Calculated properties

[HSE06] LiPOF4 in C2/c: calculated smallest valence-to-conduction band separation at the same k-point = 8.23 eV, calculated density = 2.71 g/cm3
[r2SCAN+rVV10] Be2BO3Br in R3: formation enthalpy = -2.47 eV/atom
[HSE06] K2ZrF6 in C2/c: calculated smallest valence-to-conduction band separation at the same k-point = 8.04 eV
[r2SCAN] La2Ca2O5 in Cmcm: calculated density = 5.14 g/cm3, energy above the lowest-energy combination of other phases = 85 meV/atom, cohesive energy (E_coh) = 6.31 eV/atom
[DFT (HSE06)] hematite (iron(III) oxide): HSE06 starting-point band gap for G0W0 = 3.40 eV
[PBE] rubidium hexafluoroantimonate (RbSbF6) in R-3: formation enthalpy = -2.55 eV/atom
[PBE] Sn2Cu5S7 in C2: calculated density = 4.60 g/cm3, energy above the lowest-energy combination of other phases = -30 meV/atom, cohesive energy (E_coh) = 3.59 eV/atom, electronic DOS g(E_F) = 0.38 per eV per atom
[r2SCAN] stannite copper cobalt tin selenide: calculated density = 5.69 g/cm3, energy above the lowest-energy combination of other phases = -1 meV/atom, cohesive energy (E_coh) = 3.59 eV/atom; vs experiment: density 5.6699 g/cm³ (tetragonal, calculated from X-ray cell)